DFT results

C4Co3Nb in Pm-3m by RPA@PBEsol (remark: doubtful: it includes the strain energy of another functional's geometry) => energy relative to the composition-weighted average of NbC and CoC in their Fm-3m forms 94.41 meV/atom
HfS4Sn in P21/m, sheet, N = 2 layers by rev-vdW-DF2 => CBM depth below vacuum 5.52 eV
(110) AuPdV surface in I4mm, slab thickness = 5.8 Å by LDA => E_vac − EF 4.82 eV
(0001) Ni3Sn4 surface in R-3m, slab thickness = 8.7 Å by LDA => mean density of states in a window of roughly ±0.2 eV centred on EF 0.617 states/eV per atom
(010) Al2Pt3ZnZr3 surface in Amm2, slab thickness = 18.3 Å by r2SCAN+SOC (remark: doubtful: it includes the strain energy of another functional's geometry) => E_surf 2.17 J m-2
AgCoH6K2 in P-3m1, neutral H vacancy, 30-site supercell by PBEsol => mean radial shift ⟨Δr⟩ of the defect's first neighbours (negative if inward) 0.017 Å, maximum host-atom displacement 0.212 Å
In4GaAl2As7 in R3m, neutral In interstitial, 42-atom cell by LDA => computed HOMO-LUMO gap 0.000 eV
W2IrRh in I4/mmm by r2SCAN => formation enthalpy -0.23 eV/atom
C2N3Ti4V in R3m, As substituting for N (site 3 of 3), sublattice concentration 1/12 by r2SCAN => a 3.036 Å, lattice parameter c 37.10 Å, average nearest-neighbor distance at the 6-coordinate dopant site 2.357 Å, change in average atomic volume 3.698 %
Cr2Si3Ti3 in P63/mcm, Hf substituting for Ti, sublattice concentration 1/12 by r2SCAN => a 7.223 Å, lattice parameter c 4.819 Å, average nearest-neighbor distance at the 15-coordinate dopant site 2.908 Å, change in average atomic volume 1.075 %
RuRh2Ga3 in P-3m1 by HSE06 => mean density of states in a window of roughly ±0.4 eV centred on EF 0.169 states/eV per atom
ZnO in Pbca, (100) surface, 8.2 Å film by HSEsol => ionisation energy 6.54 eV; vs experiment: ZnO (P63mc): ionisation energy = 7.82 eV (photoemission threshold)
AlTaTiW in P4mm by WC => computed energy band gap 0.00 eV
Co4Ge2La3ScSi2 in I4mm by r2SCAN => volume 19.5 Å3/atom
Mg2Zn3Te5 in I-4m2, neutral Zn vacancy (site 1 of 2), 30-atom cell, from the pure elements by LDA (remark: doubtful: it includes the strain energy of another functional's geometry) => ΔEf 2.76 eV
Mo2O11TaV in R3m, sheet, N = 2 layers by HSE03 (remark: doubtful) => ionisation energy 9.68 eV
K3AlO3 in C2/m, neutral O vacancy (3-fold site), 28-atom cell, from the pure elements by PBEsol+D3 (remark: doubtful: it includes the strain energy of another functional's geometry) => ΔEf 6.22 eV
Nb2Sn3 in Cmce, (001) surface, 10.6 Å film by WC => E_vac − EF 4.10 eV
RuSb2Y in P4/nmm by r2SCAN+SOC => computed energy band gap 0.00 eV
titanite-type CaGe2O5 in C2/c, Co substituting for Ca, 1 in 4 by PBEsol => net magnetic moment of the simulation cell (spin only) 3 μ_B, maximum site-projected spin moment 2.512 μ_B
Ge2Pt2Y in P4/nmm, neutral Pt vacancy (4-fold site), 30-site supercell by r2SCAN => mean density of states in a window of roughly ±0.4 eV centred on EF 0.446 states/eV per atom
(010) AgBi2ClSe3 surface in P21/m, slab thickness = 4.1 Å by r2SCAN => CBM depth below vacuum 3.91 eV
NaBi2TaO6 in R3, neutral Ta-on-Na antisite, 40-atom cell by r2SCAN => net magnetic moment of the simulation cell (spin only) 2 μ_B, maximum site-projected spin moment 0.984 μ_B
TaTe3 in P21/m, sheet, layer count 1 by rVV10 => E_vac − EF 4.58 eV